DFT results

Q: What does PET-OMAD-S (machine-learned potential) give for the (11-20) facet of lanthanum aluminum hydride (LaAlH6) (R-3m) (12.9 Å film)?
A: The surface formation energy is 0.24 J/m².